At the PBE+D3(BJ) level, PtSSe [P3m1, trigonal] (+2% [1-100] uniaxial strain, lateral dimensions fixed) shows a computed energy gap of 0.00 eV.
According to GGA-PBE, AlGaAu6F12 [R-3m, rhombohedral] (remark: doubtful: the gap is so narrow that the bands may be crossed or inverted) has a computed energy gap of 0.08 eV.
According to optB88-vdW, Mo2SeTe3 [P3m1] has a computed energy gap of 0.58 eV.
At the HSE06@PBE level, BaSi6N8 [Imm2, orthorhombic] shows a computed energy gap of 4.57 eV.